First-principles data

Within HSE06, CoRhNi4Zn2C2 in I4/mmm is found to have a C33 of 495.9 GPa, a C44 of 83.25 GPa, a Poisson's ratio (Voigt–Reuss–Hill average) of 0.316, a longitudinal sound velocity vl (polycrystalline) of 6.372 km s⁻¹, an aggregate shear-wave velocity VS of 3.307 km s⁻¹ and a Debye temperature from elastic wave velocities of 499.9 K.
Within PBEsol, Be1 Ge1 Na2 O4 in I-4 is found to have a C33 of 84.56 GPa, a C44 of 66.13 GPa, a Poisson's ratio (Voigt–Reuss–Hill average) of 0.282, a longitudinal sound velocity vl (polycrystalline) of 6.372 km s⁻¹, an aggregate shear-wave velocity VS of 3.510 km s⁻¹ and a Debye temperature from elastic wave velocities of 520.4 K.
Mo3Co2Cu3 in R32 was studied in PBEsol, where its C33 equals 324.7 GPa, its C44 equals 59.19 GPa, its Poisson's ratio (Voigt–Reuss–Hill average) equals 0.366, its longitudinal sound velocity vl (polycrystalline) equals 5.563 km s⁻¹, its aggregate shear-wave velocity VS equals 2.560 km s⁻¹ and its Debye temperature from elastic wave velocities equals 366.9 K.
4H-SiC in P63mc was studied in LDA, where its C33 equals 564.7 GPa, its C44 equals 163.6 GPa, its Poisson's ratio (Voigt–Reuss–Hill average) equals 0.168, its empirically predicted hardness HV equals 29.21 GPa, its longitudinal sound velocity vl (polycrystalline) equals 12.21 km s⁻¹ and its aggregate shear-wave velocity VS equals 7.713 km s⁻¹. In the lab, SiC (P63mc) shows a C33 of 565 GPa (hexagonal (4H, 6H), single crystal, one value given for both 4H and 6H), a C44 of 169 GPa (hexagonal (4H, 6H), single crystal, one value given for both 4H and 6H), a Poisson's ratio of 0.14 (4H), a Knoop hardness of 24.26 GPa (4-layer polytype, ceramic, 300 g load, mixed 4H/6H, powder with 0.6 wt% O) and a longitudinal speed of sound of 13.5 km/s (4H). In the lab, SiC (phase not stated) shows a transverse speed of sound of 7.27 km/s (approximate).
scandium vanadium boride (ScV2B6) in P6/mmm was studied in PBEsol, where its C33 equals 449.0 GPa, its C44 equals 252.6 GPa, its Poisson's ratio (Voigt–Reuss–Hill average) equals 0.136, its longitudinal sound velocity vl (polycrystalline) equals 11.23 km s⁻¹, its aggregate shear-wave velocity VS equals 7.290 km s⁻¹ and its Debye temperature from elastic wave velocities equals 1177 K.
Within PBEsol, Zr6FeSb2 in P-62m is found to have a C33 of 195.3 GPa, a C44 of 76.06 GPa, a Poisson's ratio (Voigt–Reuss–Hill average) of 0.277, a longitudinal sound velocity vl (polycrystalline) of 5.298 km s⁻¹, an aggregate shear-wave velocity VS of 2.942 km s⁻¹ and a Debye temperature from elastic wave velocities of 356.2 K.
Ba3CaSe4 in P4/mmm was studied in HSE06, where its C33 equals 90.39 GPa, its C44 equals 18.02 GPa, its Poisson's ratio (Voigt–Reuss–Hill average) equals 0.251, its longitudinal sound velocity vl (polycrystalline) equals 3.936 km s⁻¹, its aggregate shear-wave velocity VS equals 2.271 km s⁻¹ and its Debye temperature from elastic wave velocities equals 231.2 K.
the Li-Zn-In compound LiZnIn2 in R-3m was studied in PBEsol, where its C33 equals 91.87 GPa, its C44 equals 14.90 GPa, its Poisson's ratio (Voigt–Reuss–Hill average) equals 0.368, its longitudinal sound velocity vl (polycrystalline) equals 3.056 km s⁻¹, its aggregate shear-wave velocity VS equals 1.397 km s⁻¹ and its Debye temperature from elastic wave velocities equals 172.0 K.